Simulation summary

## isolated neutral Xe–La diatomic system, lowest-lying state found, measured from the free-atom dissociation limit
scalar-relativistic CCSD(T) results
remark: not checked against measurements
interatomic potential at 0.4 Å: 7436.7 eV
interatomic potential at 0.45 Å: 5316.1 eV
interatomic potential at 0.5 Å: 3836.7 eV
interatomic potential at 0.6 Å: 2107.3 eV
interatomic potential at 0.7 Å: 1287.1 eV
interatomic potential at 0.8 Å: 816.2 eV

## CF4/a-SiO2 (dried surface, strained exposed Si, 1.4 free OH nm⁻²), coverage 0.69 × 10¹⁴ cm⁻², molecular state
r²SCAN+rVV10 results
remark: this method missed its lab check; one small patch, and a learned potential made the glass; the surface is metastable, as it has a lower form
E_slab+ads − E_slab − E_ads,free: -0.34 eV

## HCl* on Si-terminated Mo5Si3(110)
rev-vdW-DF2 results
remark: this method missed its lab check
chemisorption or physisorption energy (negative if bound): -0.24 eV

## gas-phase dissociation Ru(MeCp)H⁺ → RuH + MeCp⁺
ωB97M-V//ωB97X-D3(BJ) results
remark: not checked against measurements; a ground state's spin is unsure
D(0 K): 4.78 eV

## adatom in the Mo/bcc-Mo(110) system, ideal truncation of the bulk crystal
r²SCAN results
remark: not checked against measurements
formation energy referenced to the bulk: 1.19 eV

## B2 ScRh [Pm-3m], cell and coordinates from the r²SCAN meta-GGA
HSE results
⟨vF⟩: 8.33 ×10⁵ m/s

## hydroxylated α-Al2O3(0001), with 15.3 bridging OH per nm², band of the bend of OH bonded to two Al (the 3rd highest in wavenumber of 4 such; 2 modes per cell) at the reacting site after the step O-H* + Hf(MeCp)2Me(OMe) → O-Hf(MeCp)2(OMe)* + CH4, 1.4 nm² cell
rev-vdW-DF2 results
remark: not checked against measurements; the product may have lower forms; less sure, as it couples to atoms that were held
IR intensity per cell with the field normal to the surface: 2.4 km/mol

## dissociation of adsorbed CH2CHCH2 into adsorbed CH2CHCH and H on the Al/Co-terminated CoAl(110) surface
optB88-vdW//rev-vdW-DF2 results
remark: the same calculation in rev-vdW-DF2 missed its lab check
activation barrier relative to the adsorbed reactant: 0.66 eV

## SiO2 film on the Si(001) substrate in model 2, Si atom (bonded to 1 H at 1.48 Å, 2 O at 1.64 to 1.65 Å and 1 Si at 2.45 Å; 0.9 Å into the amorphous SiO2 from the interface) in a stack
HSE06 ΔSCF results
remark: atoms' shifts narrowly missed their lab check; one small model of the interface; the frozen core made Si's shifts 12% too large in test molecules; includes this model's interface dipole
ΔEB(Si 2p) referenced to the average line position inside the silicon: 2.35 eV

## CHNH2* → CHNH* + H* on the Si-terminated (10-11) surface of hexagonal MoSi2
rev-vdW-DF2 results
stretched N-H bond length in the TS geometry (bond breaking): 1.43 Å
rigid-slab imaginary frequency at the first-order saddle point, given as a positive number: 1199 cm^-1
Bader charge on the adsorbate in the transition state (net): -1.57 e
zero-point energy contribution to the forward activation barrier: -0.22 eV

## gaseous HfH3, name: hafnium trihydride
CCSD(T)//ωB97X-D3(BJ) results
remark: not checked against measurements; a ground state's spin is unsure; spin-contaminated
electron affinity (adiabatic): 0.63 eV
VDE (anion): 0.59 eV

## the reaction Rh(cod)(Cp)* → Rh(Cp)* + cod* on Rh(111) precovered with 3.8 NH per nm², 1.57 nm² cell, cod: 1,5-cyclooctadiene
RPBE//rev-vdW-DF2 results
remark: DFT didn't follow the whole path; it binds differently on the clean surface; the clean surface's value is doubtful
change in apparent activation energy relative to the clean surface, both measured from the gas phase: 0.76 eV